Calculated properties

ordered Hf0.5Zr0.5N [R-3m] by anisotropic Eliashberg theory in PBEsol → superconducting temperature by anisotropic Eliashberg theory 7.5 K
Rh5La7 [Cm] by anisotropic Eliashberg theory in PBEsol → superconducting temperature by anisotropic Eliashberg theory 1.6 K